DFT results

ordered Al₀.₅Ga₀.₅F₃ (R-3), ε_biax = +0.75% in the (0001) plane by PBE (remark: without LO-TO splitting) -> top zone-centre optical mode 654 cm⁻¹
VNb (P21/m) by PET-OMat-S (machine-learned potential) (remark: without LO-TO splitting) -> top zone-centre optical mode 227 cm⁻¹
ordered Cd₀.₅Zn₀.₅S (P-4m2), ε_biax = +0.5% in the (110) plane by PBE (remark: without LO-TO splitting) -> top zone-centre optical mode 291 cm⁻¹
Ti₂NbAlC₂ (P3m1) by SevenNet-0 (machine-learned potential) (remark: without LO-TO splitting) -> top zone-centre optical mode 646 cm⁻¹